{"compound": "CdGeP2", "space_group": "R3m", "method": "LDA", "density of electronic states g(E) within roughly 0.2 eV on either side of the Fermi level [states/eV per atom]": 0.265}